DFT results

r²SCAN predicts that HfAg2In (Fm-3m) (remark: doubtful: two programs disagree under PBEsol) has a room-temperature resistivity of 18.8 μΩ-cm.